At the DFT (r2SCAN) level, HfCaAsP (R3m, #160) shows a reflectivity at 450 nm of 29 %, a reflectivity at 550 nm of 47 %, a reflectivity at 633 nm of 46 % and a reflectivity at 650 nm of 46 %.